Calculated properties

r2SCAN shifted to the HSE06 gap gives PaNiBaS3 (space group Cmcm) a refractive index at 589 nm for light polarized along a of 2.77, a refractive index n along [010] at λ = 589 nm of 2.71 and a refractive index for 589 nm light polarised parallel to the c-axis of 4.25.